Calculated properties

- atomic N adsorbed on bare Nb(110), coverage 0.81 per nm²: vdW-DF2 shortest adsorbate–surface N–Nb distance 2.06 Å